DFT results

Calculations on Hf₄RhIn [P4/mmm] with vdW-DF2 yield a formation energy of -0.32 eV/atom.

With SCAN, we obtain for TiNbMoRu [F-43m] a formation energy of -0.40 eV/atom.

Calculations on YScIn₂N₄ [P2/m] with LDA yield a formation energy of -1.29 eV/atom.

With MACE-MPA-0 (machine-learned potential), we obtain for BAl4PSb4 [R3m] a formation energy of -0.03 eV/atom.

With MACE-MPA-0 (machine-learned potential), we obtain for Y₂CuZnAs₂O₂ [P4̄m2] a formation energy of -1.83 eV/atom.

Calculations on K₃Br₂Cl [Cmcm] with r2SCAN+D3(BJ) (remark: doubtful: it includes the strain energy of another functional's geometry) yield a formation energy of -2.17 eV/atom.

With HSE06, we obtain for Ti3Nb3Ir2 [Pmm2] (remark: doubtful: it includes the strain energy of another functional's geometry) a formation energy of -0.62 eV/atom.

With PBEsol, we obtain for SrPt₂Cd₃ [P6/mmm] a formation energy of -0.44 eV/atom.

With PBEsol, we obtain for TaPt5 [C2/m] a formation energy of -0.54 eV/atom.

With PET-OMAD-S+D3(BJ) (machine-learned potential), we obtain for Ca5As8 [C2/m] a formation energy of -0.84 eV/atom.

With PBEsol, we obtain for La₄Sn₃PbO₄ [I4mm] a formation energy of -2.22 eV/atom.

With PBEsol, we obtain for NbPdZn₂ [P4/mmm] (remark: doubtful: it relaxed to a cell whose proportions differ from the given one's by over 8%) a formation energy of -0.29 eV/atom.